Simulation summary

crystal & symmetry & case & theory & calculated Eg (direct) [eV] \\
\hline
BiN₂F₅ & Immm, no. 71 & shear strain of +1.2% between the [010] and [100] directions & HSEsol & 4.585 \\
lithium niobium oxide LiNbO₂ & P6₃/mmc, no. 194 & under uniaxial strain of -3% in the [112̄0] direction, other dimensions fixed & evGW@r2SCAN & 2.625 \\